Simulation summary

Mg3AuIn (space group Pm-3m) by DFT (r2SCAN) => unscreened Drude ħω_p 6.29 eV, lowest-energy plasmon 11.46 eV, localised surface plasmon Q factor (−ε$_{1}$/ε$_{2}$) for 633 nm light 1.6, α$_{s}$ (opaque sample) 19 %, visible transmittance T$_{vis}$ at a film thickness of 10 nm 25 %, average interband ε₂ between 800 and 2500 nm 65